Relaxed structures from a DFT study of Sb on Al's site at the Al core of the 90° Shockley partial in AlSb (F-43m)

They can include metastable forms and reference structures, such as a clean host or a free molecule. Learned potentials proposed many of the starting structures, and made any amorphous part.

The defect in the dipole's cell (Al287Sb289, charge -2), relaxed in r2SCAN:
576
Lattice="21.3824 -21.4636 0.0156 23.9224 21.4636 -0.0279 0 0 17.4789" pbc="T T T"
Sb 22.241 -18.336 0.014
Al 24.737 -17.43 0.014
Sb 24.631 -14.753 0.014
Sb 17.066 -14.749 0.012
Al 19.593 -13.853 0.017
Al 27.115 -13.803 0.011
Sb 11.957 -11.187 0.02
Sb 19.562 -11.173 0.02
Sb 27.089 -11.142 0.012
Al 14.498 -10.272 0.005
Al 22.089 -10.279 0.017
Sb 14.542 -7.582 0.016
Sb 22.129 -7.602 0.024
Sb 29.621 -7.608 0.013
Al 9.407 -6.708 0.018
Al 17.096 -6.698 0.013
Al 24.651 -6.696 0.018
Al 32.132 -6.743 0.028
Sb 32.174 -4.082 0.027
Sb 9.033 -4.034 0.016
Sb 24.778 -4.023 0.024
Al 4.155 -3.116 0.007
Al 19.805 -3.137 0.029
Al 27.3 -3.106 0.005
Sb 20.17 -0.473 0.023
Sb 27.644 -0.444 0.002
Al 1.248 0.458 0.03
Al 8.563 0.513 0.043
Al 22.695 0.455 0.007
Sb 23.029 3.122 0.014
Sb 30.647 3.077 0.001
Sb 38.578 3.083 0.007
Sb 15.631 3.249 0.01
Al 33.264 3.893 0.039
Al 25.57 4.032 0.011
Al 41.095 4.034 -0.01
Al 18.125 4.072 0.02
Sb 33.317 6.617 0.016
Sb 18.203 6.728 0.014
Sb 25.69 6.711 0.008
Al 20.704 7.612 0.009
Al 28.228 7.6 0.011
Al 35.856 7.559 -0.009
Sb 13.212 10.263 -0.013
Sb 20.725 10.28 0.005
Sb 28.266 10.285 0.001
Al 15.719 11.126 0.021
Al 23.228 11.184 -0.003
Al 30.802 11.177 0.007
Sb 15.692 13.781 0.049
Sb 23.186 13.859 -0.011
Sb 30.779 13.871 -0.011
Al 18.182 14.68 -0.014
Al 25.695 14.758 -0.014
Sb 25.57 17.434 -0.023
Al 20.541 18.311 -0.02
Sb 17.247 -4.023 0.066
Sb 3.798 -0.446 0.091
Al 34.692 -3.3 0.158
Al 15.137 0.65 0.37
Sb 35.162 -0.684 0.609
Al 12.827 0.652 1.558
Sb 13.346 -3.878 1.878
Sb 37.814 -0.654 1.911
Sb 31.244 -0.48 2.125
Sb 11.938 3.17 2.073
Al 9.471 7.649 2.132
Sb 18.482 -18.325 2.192
Al 20.991 -17.421 2.2
Sb 20.869 -14.748 2.199
Sb 28.358 -14.702 2.181
Al 15.745 -13.901 2.198
Al 23.38 -13.853 2.198
Sb 15.749 -11.198 2.198
Sb 23.343 -11.179 2.199
Sb 30.826 -11.167 2.176
Al 33.348 -10.352 2.189
Al 18.288 -10.284 2.207
Al 25.849 -10.267 2.201
Al 10.704 -10.219 2.206
Sb 33.337 -7.71 2.191
Sb 18.332 -7.596 2.22
Sb 25.882 -7.598 2.202
Sb 10.764 -7.501 2.203
Al 20.876 -6.707 2.212
Al 28.394 -6.708 2.193
Al 13.331 -6.518 2.18
Sb 5.481 -3.991 2.201
Sb 21.021 -4.028 2.229
Sb 28.488 -4.036 2.192
Al 38.246 -3.284 2.166
Al 31.001 -3.159 2.203
Al 15.924 -3.147 2.246
Al 23.559 -3.114 2.208
Sb 23.87 -0.444 2.216
Al 19.044 0.424 2.249
Al 26.414 0.475 2.173
Al 42.815 0.474 2.162
Sb 4.595 3.125 2.187
Sb 19.297 3.102 2.203
Sb 26.822 3.137 2.199
Al 37.162 3.88 2.179
Al 21.805 4.02 2.204
Al 29.406 4.004 2.192
Al 7.047 4.104 2.157
Al 14.387 4.152 2.166
Sb 37.123 6.605 2.172
Sb 21.928 6.698 2.195
Sb 29.5 6.696 2.194
Sb 14.451 6.793 2.193
Al 16.967 7.604 2.197
Al 24.442 7.611 2.193
Al 32.062 7.559 2.207
Sb 16.975 10.258 2.201
Sb 24.484 10.291 2.186
Sb 32.1 10.275 2.188
Al 19.471 11.158 2.191
Al 27.005 11.195 2.185
Sb 19.429 13.824 2.183
Sb 26.982 13.878 2.174
Al 21.919 14.738 2.176
Al 29.509 14.787 2.181
Sb 21.797 17.409 2.163
Al 24.28 18.327 2.161
Sb 23.949 21.001 2.173
Al 35.834 -6.861 2.278
Al 7.991 -2.997 2.31
Sb 16.571 -0.509 2.295
Al 5.093 0.471 2.261
Sb 34.512 3.014 2.278
Sb 35.793 -4.217 2.369
Sb 7.7 -0.328 2.415
Al 33.724 0.429 2.549
Sb 12.815 -0.456 4.024
Al 12.29 -3.097 4.172
Al 38.903 0.439 4.196
Sb 41.497 -0.462 4.268
Al 30.095 0.447 4.306
Sb 15.556 3.105 4.329
Sb 38.553 3.101 4.342
Al 41.093 4.018 4.34
Al 10.739 4.134 4.279
Sb 10.719 6.787 4.303
Sb 25.553 17.42 4.347
Al 20.534 18.333 4.334
Sb 22.246 -18.334 4.386
Al 24.743 -17.428 4.39
Sb 17.062 -14.766 4.377
Sb 24.623 -14.758 4.385
Al 19.59 -13.865 4.382
Al 27.119 -13.852 4.383
Sb 11.963 -11.189 4.382
Sb 19.565 -11.186 4.385
Sb 27.073 -11.189 4.383
Al 22.089 -10.289 4.385
Al 29.578 -10.317 4.368
Al 14.496 -10.249 4.382
Sb 29.571 -7.667 4.377
Sb 14.53 -7.552 4.371
Sb 22.133 -7.612 4.389
Al 32.093 -6.887 4.376
Al 17.085 -6.671 4.417
Al 24.651 -6.698 4.385
Al 9.46 -6.537 4.368
Sb 32.077 -4.256 4.363
Sb 39.47 -4.097 4.381
Sb 17.215 -3.987 4.444
Sb 24.782 -4.025 4.388
Sb 9.534 -3.805 4.375
Al 4.131 -3.131 4.377
Al 19.785 -3.118 4.422
Al 27.302 -3.12 4.377
Sb 3.771 -0.459 4.38
Sb 27.578 -0.448 4.373
Al 15.309 0.414 4.441
Al 1.245 0.463 4.367
Al 22.691 0.458 4.435
Sb 23.037 3.126 4.391
Sb 30.655 3.091 4.402
Sb 8.243 3.273 4.361
Al 18.06 3.997 4.378
Al 25.575 4.04 4.382
Sb 33.317 6.637 4.419
Sb 18.174 6.67 4.378
Sb 25.701 6.722 4.377
Al 13.217 7.646 4.375
Al 20.678 7.579 4.378
Al 28.24 7.62 4.372
Al 35.866 7.56 4.365
Sb 13.208 10.29 4.379
Sb 20.712 10.252 4.371
Sb 28.292 10.311 4.366
Al 15.731 11.102 4.394
Al 23.216 11.168 4.371
Al 30.831 11.225 4.362
Sb 15.715 13.745 4.42
Sb 23.178 13.843 4.361
Sb 30.846 13.932 4.354
Al 18.181 14.699 4.372
Al 25.685 14.746 4.357
Al 34.508 -3.318 4.542
Sb 20.147 -0.453 4.493
Al 33.283 3.925 4.469
Al 8.841 0.687 4.7
Sb 33.992 -0.693 5.021
Al 11.195 0.651 5.803
Sb 31.387 -0.663 6.351
Sb 37.922 -0.505 6.439
Sb 11.912 3.172 6.442
Sb 5.473 -4.027 6.537
Sb 13.329 -3.905 6.528
Al 30.966 -3.293 6.546
Al 38.205 -3.186 6.542
Al 7.995 -3.068 6.517
Al 42.745 0.452 6.481
Al 14.407 4.038 6.524
Sb 14.434 6.706 6.544
Sb 37.189 6.69 6.546
Al 9.478 7.631 6.505
Sb 19.434 13.805 6.546
Sb 26.968 13.857 6.54
Al 21.915 14.747 6.54
Al 29.492 14.76 6.53
Sb 21.79 17.424 6.524
Al 24.276 18.339 6.525
Sb 23.935 21.015 6.514
Sb 18.449 -18.34 6.56
Al 20.967 -17.438 6.568
Sb 20.853 -14.761 6.572
Sb 28.359 -14.71 6.579
Al 15.795 -13.859 6.568
Al 23.368 -13.865 6.571
Sb 15.778 -11.173 6.559
Sb 23.331 -11.189 6.573
Sb 30.828 -11.176 6.551
Al 18.313 -10.281 6.574
Al 25.837 -10.281 6.565
Al 33.34 -10.326 6.58
Al 10.7 -10.238 6.564
Sb 33.329 -7.681 6.586
Sb 18.366 -7.604 6.578
Sb 25.864 -7.614 6.572
Sb 10.716 -7.524 6.554
Al 35.84 -6.859 6.608
Al 20.902 -6.709 6.58
Al 28.378 -6.744 6.566
Al 13.276 -6.61 6.559
Sb 28.448 -4.082 6.569
Sb 21.052 -4.035 6.586
Al 15.944 -3.053 6.627
Al 23.588 -3.118 6.585
Sb 23.936 -0.452 6.597
Sb 7.386 -0.446 6.639
Al 4.898 0.452 6.599
Al 26.458 0.481 6.583
Sb 4.598 3.129 6.559
Sb 19.269 3.103 6.574
Sb 26.818 3.145 6.572
Sb 34.729 3.082 6.645
Al 21.792 4.01 6.572
Al 29.385 4.028 6.565
Al 37.268 4 6.565
Al 7.065 4.094 6.574
Sb 21.92 6.691 6.566
Sb 29.492 6.713 6.563
Al 16.946 7.563 6.562
Al 24.438 7.599 6.562
Al 32.043 7.6 6.576
Sb 16.972 10.219 6.569
Sb 24.479 10.279 6.555
Sb 32.086 10.298 6.554
Al 19.465 11.139 6.554
Al 27.001 11.176 6.551
Sb 35.799 -4.214 6.653
Al 18.84 0.442 6.663
Sb 16.233 -0.377 6.809
Al 35.463 0.482 6.867
Sb 11.15 -0.428 8.315
Al 11.799 -3.034 8.586
Al 10.745 4.105 8.638
Al 27.112 -13.808 8.746
Al 14.504 -10.275 8.744
Al 29.595 -10.268 8.731
Sb 14.551 -7.583 8.724
Al 9.375 -6.675 8.736
Sb 39.458 -4.113 8.709
Sb 9.279 -3.994 8.718
Al 4.156 -3.121 8.725
Sb 41.616 -0.469 8.703
Sb 27.776 -0.447 8.696
Al 30.377 0.446 8.685
Al 39.076 0.401 8.657
Sb 8.3 3.122 8.724
Sb 30.7 3.112 8.719
Sb 38.567 3.067 8.742
Sb 15.629 3.256 8.749
Al 41.086 4.018 8.733
Sb 33.324 6.661 8.747
Sb 10.708 6.76 8.687
Al 13.215 7.608 8.726
Al 20.7 7.616 8.749
Al 35.874 7.567 8.734
Sb 13.207 10.259 8.739
Sb 20.722 10.283 8.746
Sb 28.266 10.278 8.742
Al 15.725 11.092 8.749
Al 23.225 11.187 8.737
Al 30.799 11.173 8.745
Sb 23.181 13.862 8.727
Sb 30.771 13.86 8.725
Al 18.176 14.688 8.721
Al 25.69 14.76 8.721
Sb 25.567 17.435 8.705
Al 20.526 18.318 8.709
Sb 22.236 -18.339 8.752
Al 24.734 -17.434 8.753
Sb 17.064 -14.762 8.759
Sb 24.628 -14.756 8.754
Al 19.59 -13.86 8.762
Sb 11.964 -11.185 8.751
Sb 19.566 -11.178 8.765
Sb 27.085 -11.147 8.75
Al 22.092 -10.281 8.763
Sb 22.139 -7.603 8.771
Sb 29.616 -7.608 8.751
Al 32.131 -6.755 8.77
Al 17.106 -6.699 8.76
Al 24.662 -6.693 8.766
Sb 32.179 -4.091 8.766
Sb 17.248 -4.022 8.763
Sb 24.805 -4.015 8.772
Al 19.814 -3.131 8.769
Al 27.335 -3.108 8.767
Sb 3.78 -0.453 8.822
Sb 20.188 -0.47 8.774
Al 8.655 0.429 8.796
Al 1.226 0.453 8.758
Al 22.721 0.453 8.772
Sb 23.032 3.122 8.759
Al 25.573 4.03 8.761
Al 33.305 3.958 8.785
Al 18.124 4.075 8.759
Sb 18.2 6.73 8.755
Sb 25.691 6.709 8.752
Al 28.23 7.593 8.755
Sb 15.706 13.737 8.764
Al 34.699 -3.291 8.877
Al 15.092 0.666 9.085
Sb 35.177 -0.678 9.228
Al 12.726 0.655 10.175
Sb 13.337 -3.898 10.705
Sb 37.808 -0.647 10.761
Sb 11.931 3.173 10.807
Sb 18.472 -18.331 10.936
Al 20.982 -17.425 10.938
Sb 20.869 -14.751 10.941
Sb 28.357 -14.71 10.912
Al 15.748 -13.899 10.943
Al 23.38 -13.854 10.939
Sb 15.753 -11.193 10.939
Sb 23.35 -11.178 10.942
Sb 30.819 -11.155 10.913
Al 10.7 -10.252 10.94
Al 25.856 -10.26 10.941
Al 33.337 -10.335 10.936
Sb 25.897 -7.591 10.946
Sb 10.717 -7.541 10.913
Al 28.41 -6.695 10.942
Al 13.268 -6.602 10.86
Sb 5.459 -4.002 10.917
Al 38.231 -3.281 10.916
Al 7.981 -3.057 10.914
Al 15.98 -3.074 10.914
Al 26.549 0.452 10.927
Al 42.789 0.465 10.898
Sb 4.598 3.118 10.918
Sb 19.296 3.113 10.943
Sb 26.848 3.125 10.932
Al 37.167 3.874 10.925
Al 21.807 4.025 10.944
Al 29.432 3.979 10.946
Al 7.052 4.092 10.872
Al 14.379 4.15 10.904
Sb 37.132 6.603 10.916
Sb 21.925 6.7 10.934
Sb 29.51 6.676 10.93
Sb 14.448 6.791 10.934
Al 16.963 7.604 10.94
Al 24.44 7.61 10.934
Al 9.462 7.662 10.856
Sb 16.971 10.258 10.946
Sb 24.478 10.289 10.924
Sb 32.091 10.266 10.929
Al 19.464 11.165 10.929
Al 27 11.188 10.922
Sb 19.42 13.832 10.922
Sb 26.969 13.87 10.91
Al 21.911 14.743 10.913
Al 29.492 14.778 10.908
Sb 21.778 17.413 10.894
Al 24.26 18.328 10.882
Sb 23.929 21.001 10.902
Al 18.293 -10.284 10.95
Sb 33.324 -7.691 10.95
Sb 18.342 -7.594 10.962
Al 35.844 -6.913 10.978
Al 20.888 -6.703 10.956
Sb 35.814 -4.297 11.041
Sb 21.037 -4.023 10.965
Sb 28.526 -4.023 10.952
Al 23.586 -3.108 10.957
Al 31.048 -3.15 10.966
Sb 16.548 -0.453 11.019
Sb 31.343 -0.478 10.961
Sb 23.963 -0.444 10.952
Al 19.044 0.439 10.981
Al 5.097 0.46 10.983
Sb 34.521 3.051 10.997
Al 32.065 7.555 10.956
Sb 7.696 -0.377 11.141
Al 33.827 0.446 11.172
Sb 12.754 -0.425 12.713
Al 12.149 -3.052 12.938
Sb 9.429 -3.884 13.037
Al 38.939 0.401 13.001
Al 10.71 4.171 12.982
Sb 10.709 6.817 13.029
Sb 22.246 -18.331 13.121
Al 24.745 -17.427 13.12
Sb 17.061 -14.772 13.121
Sb 24.632 -14.753 13.122
Al 19.588 -13.867 13.124
Al 27.125 -13.834 13.11
Sb 11.961 -11.194 13.125
Sb 19.569 -11.186 13.126
Sb 27.09 -11.167 13.12
Al 22.095 -10.285 13.126
Al 29.594 -10.279 13.11
Al 14.487 -10.238 13.112
Sb 22.146 -7.608 13.131
Sb 29.61 -7.621 13.126
Sb 14.508 -7.519 13.093
Al 32.119 -6.764 13.133
Al 17.078 -6.667 13.145
Al 24.667 -6.689 13.13
Al 9.426 -6.594 13.082
Sb 39.467 -4.087 13.131
Sb 24.813 -4.017 13.134
Al 4.088 -3.131 13.074
Al 19.777 -3.111 13.14
Al 27.342 -3.103 13.146
Sb 35.129 -0.684 13.121
Sb 3.764 -0.457 13.102
Sb 41.542 -0.455 13.05
Sb 27.716 -0.445 13.146
Al 1.24 0.464 13.092
Al 22.712 0.452 13.147
Sb 15.548 3.102 13.066
Sb 23.043 3.122 13.123
Sb 38.542 3.074 13.095
Sb 8.224 3.279 13.091
Al 18.053 3.999 13.118
Al 25.586 4.026 13.117
Al 41.073 4.007 13.086
Sb 18.167 6.674 13.122
Sb 25.702 6.709 13.111
Al 20.673 7.58 13.116
Al 28.241 7.602 13.108
Al 35.869 7.55 13.11
Al 13.215 7.655 13.113
Sb 13.208 10.3 13.118
Sb 20.706 10.253 13.108
Sb 28.283 10.294 13.101
Al 15.73 11.118 13.138
Al 23.21 11.167 13.108
Al 30.82 11.203 13.106
Sb 23.169 13.842 13.098
Sb 30.814 13.907 13.089
Al 18.176 14.712 13.115
Al 25.676 14.743 13.093
Sb 25.52 17.416 13.068
Al 20.536 18.341 13.08
Sb 32.149 -4.115 13.164
Sb 17.181 -3.977 13.151
Al 34.638 -3.258 13.192
Sb 20.154 -0.449 13.213
Al 15.263 0.412 13.174
Sb 30.672 3.077 13.155
Al 33.284 3.91 13.215
Sb 33.323 6.627 13.162
Sb 15.708 13.761 13.163
Al 30.298 0.394 13.269
Al 8.81 0.687 13.416
Al 11.171 0.777 14.487
Sb 11.909 3.271 15.148
Sb 13.432 -3.939 15.177
Al 7.874 -3.12 15.194
Al 42.801 0.458 15.231
Al 9.48 7.642 15.244
Sb 18.455 -18.337 15.302
Al 20.971 -17.433 15.307
Sb 20.862 -14.755 15.311
Sb 28.356 -14.686 15.311
Al 15.776 -13.865 15.301
Al 23.377 -13.856 15.308
Sb 15.764 -11.17 15.292
Sb 23.344 -11.179 15.312
Sb 30.834 -11.164 15.291
Al 18.303 -10.282 15.307
Al 25.852 -10.261 15.303
Al 33.342 -10.302 15.314
Al 10.697 -10.249 15.31
Sb 33.336 -7.655 15.322
Sb 18.354 -7.601 15.308
Sb 25.894 -7.591 15.314
Sb 10.7 -7.528 15.283
Al 20.893 -6.708 15.311
Al 28.409 -6.69 15.31
Al 13.261 -6.65 15.326
Sb 5.366 -4.043 15.251
Sb 21.031 -4.034 15.312
Sb 28.534 -4.025 15.327
Al 38.224 -3.153 15.301
Al 23.574 -3.119 15.31
Al 31.028 -3.045 15.329
Sb 23.928 -0.455 15.318
Sb 31.718 -0.485 15.344
Sb 37.924 -0.483 15.269
Al 4.892 0.448 15.326
Al 26.455 0.467 15.298
Sb 4.59 3.127 15.293
Sb 19.272 3.108 15.31
Sb 26.822 3.136 15.309
Al 21.797 4.01 15.303
Al 29.393 4.025 15.311
Al 37.233 3.955 15.305
Al 7.042 4.124 15.292
Al 14.423 4.057 15.261
Sb 14.443 6.721 15.28
Sb 21.919 6.69 15.3
Sb 29.491 6.711 15.303
Sb 37.174 6.659 15.293
Al 16.95 7.585 15.307
Al 24.439 7.594 15.295
Al 32.046 7.581 15.322
Sb 16.969 10.243 15.319
Sb 24.473 10.273 15.29
Sb 32.084 10.286 15.298
Al 19.468 11.143 15.295
Al 26.995 11.167 15.287
Sb 19.434 13.806 15.284
Sb 26.957 13.845 15.277
Al 21.916 14.747 15.283
Al 29.477 14.749 15.27
Sb 21.796 17.423 15.267
Al 24.283 18.338 15.269
Sb 23.976 21.017 15.264
Al 35.842 -6.816 15.356
Sb 35.809 -4.173 15.391
Al 16.026 -3.016 15.395
Sb 7.377 -0.466 15.36
Al 18.847 0.452 15.386
Sb 34.693 3.004 15.386
Sb 16.232 -0.351 15.535
Al 35.284 0.35 15.529
Sb 11.002 -2.616 16.035
Sb 11.138 -0.059 17.097
Al 30.212 0.401 17.319
Sb 41.674 -0.471 17.449
Al 39.17 0.444 17.381
Al 10.743 4.113 17.383
Sb 10.711 6.767 17.43
Al 29.601 -10.269 17.475
Sb 39.473 -4.127 17.452
Sb 8.27 3.187 17.456
Al 13.22 7.612 17.463
